DFT results

the gas-phase dissociation Zr(NH2)⁺ → Zr + NH2⁺; ωB97M-V//ωB97X-D3(BJ) (remark: not checked against measurements; an atom's spin-orbit lowering may be too small); ΔE_diss(0 K): 9.00 eV
GaN(0001)–Al2O3 interface structure, O atom (bonded to 4 Al at 1.86 to 2.07 Å; 2.8 Å from the defect's centre; 3.8 Å into the amorphous Al2O3 from the interface at the N face (000-1) of GaN) at interstitial H (charge -1; 5.0 Å into the amorphous Al2O3 from the interface at the N face (000-1) of GaN) in a stack; HSE06 ΔSCF (remark: atoms' shifts narrowly missed their lab check; one small model of the interface; the glass has partly ordered); O 1s binding energy shift with respect to the same atom without the defect: -0.42 eV
gaseous TaI5, name: tantalum pentaiodide; PBE0-D3(BJ)//ωB97X-D3(BJ) (remark: not checked against measurements; probably a little low, as the bonds to iodine come out too short); vertical electron affinity: 2.75 eV; vertical electron detachment energy of the anion: 2.95 eV
amorphous Si28B24N54C8H10 cell representing SiBCN with 8 at.% H, reaction Si-C + HF → Si-F + H-C of one molecule with one Si-C bond, at one 1.82 Å bond picked for a low transition state, with the attacked Si bonded to 3 N and 1 C, and the leaving C to 1 B and 2 Si at angles of 106° and 133° to the bond; r2SCAN on r2SCAN+rVV10 geometries (remark: not checked against measurements; the glass is a bond-switching model; other bonds change too; this glass's gap and easiest reactions may be those of defects; counted from a lower form of the glass); ΔE(free molecule + empty glass → pre-reaction complex): -0.63 eV